DFT results

formula  case  theory  remark  atoms-in-molecules (AIM) charge on the Hf undergoing attack [e]  net Bader charge on the departing O [e]  Bader charge on the attacking H atom of the molecule [e]  q_Bader(transferred H) [e]
glassy Hf2Si2O5N2  reaction Hf-O + H2 → Hf-H + H-O of one molecule with one Hf-O bond, product state at one 2.21 Å bond chosen for a low-energy transition state, attacked Hf bonded to 6 O, leaving O bonded to 3 Hf at 99° and 137° to that bond  r2SCAN+rVV10  a learned potential made the glass; other bonds change too; the attacked bond doesn't fully break  2.58  -1.33  -0.59  0.63